Simulation summary

## Zr5Mg4 (100) (No. 139), 9.4 Å slab
vdW-DF3-opt1 results
remark: doubtful: it includes the strain energy of another functional's geometry
surface formation energy: 1.6 J/m2

## BiNi (100) (No. 63), 3.7 Å slab
PET-OMat-S (machine-learned potential) results
surface formation energy: 0.5 J/m2